Calculated properties

| crystal | system | functional | remark | result |
|---|---|---|---|---|
| Ge dangling bond (backed by two O and one Ge) with added F near the interface of GeO2 on Ge(001) (model 2) | 1.2 Å into the amorphous GeO2 from interface 1 | HSE06 | one site in one model; the site was built around H, so may be tight; a lower structure may be missing; not checked against measurements | energy change on passivation, with atoms exchanged with F$_2$ molecules and the Fermi level at the centre of the germanium band gap (negative if energy is released) -3.91 eV; HF passivation energy E$_{pass}$ with 1/2 H$_2$ evolved (E$_F$ = E$_v$ + E$_g$/2 of Ge, exothermic if negative) -1.00 eV |
| Al$_{0.67}$Sc$_{0.33}$N, layered hexagonal, buckling suppressed by constraint, La dopant on 4.17% of cation sites | stress-free, one quasi-random Al30Sc16La2N48 cell | r²SCAN+rVV10 | - | V/N$_{cation}$ 22.75 Å³; ratio of the c to the a lattice parameter 1.263 |
| dehydrated amorphous SiO$_2$ with 1.4 free OH groups per nm² and strained, exposed Si atoms | (dimethylamino)trimethylsilane adsorbed, 1.45 nm² cell | transition-state theory on optB88-vdW//r²SCAN+rVV10 | not checked against measurements; one patch of a glass that a learned potential made; the slab has a lower form | activation energy of non-dissociative desorption at 250 °C (Arrhenius) 1.79 eV; 150 °C rate constant for desorption as the intact molecule, as log10(k/s⁻¹) -1.4; 250 °C rate constant for desorption as the intact molecule, as log10(k/s⁻¹) 2.7; 350 °C rate constant for desorption as the intact molecule, as log10(k/s⁻¹) 5.4; 450 °C rate constant for desorption as the intact molecule, as log10(k/s⁻¹) 7.4 |
| amorphous Si3N4 with 4.3 NH2 and 4.3 NH per nm² | reaction N-H* + Hf(NMe2)4 → N-Hf(NMe2)3* + HNMe2 (Hf(NMe2)4 = tetrakis(dimethylamido)hafnium) at a full inhibitor layer of HCOOH (bound by HCOOH + NH2* → CHO2* + NH3; 4.3 per nm²), less one molecule per cell,, 1.16 nm² cell | r²SCAN+rVV10 | not checked against measurements; its edge-sharing tetrahedra may be unusually reactive; one patch of a glass that a learned potential made; the slab has a lower form | ΔE, separated reactants → adsorbed products -1.12 eV |